Simulation summary

1. HfZrNi4 (space group F-43m), neutral Hf-on-Zr antisite, 24-atom cell, from the pure elements: TM (remark: doubtful: it includes the strain energy of another functional's geometry) formation energy -0.22 eV
2. Hf3Zr3Ti2N8 (space group Cm), neutral Zr-on-Ti antisite (site 2 of 2), 48-atom cell: r2SCAN mean outward shift of the defect site's first shell of neighbours 0.050 Å, largest shift of a host atom 0.052 Å
3. Ca5NbO6 (space group C2/m, #12): r2SCAN mean distance from Ca to its 6 nearest neighbours 2.379 Å
4. Zr2PdNiCu2In2 (space group P-4m2, #115), Ag at the Ni position, 1 in 4: HSE06 density of states within about 0.4 eV of the Fermi level 0.264 states/eV per atom